{"compound": "(110) FrRbMnF₆ surface", "space_group": "F-43m", "system": "12.5 Å slab", "method": "GGA-PBEsol", "ionization potential [eV]": 6.68}
{"compound": "(10-10) alpha-UO₃ surface", "space_group": "P-3m1", "system": "13.0 Å slab", "method": "r2SCAN+D3(BJ)", "ionization potential [eV]": 7.73}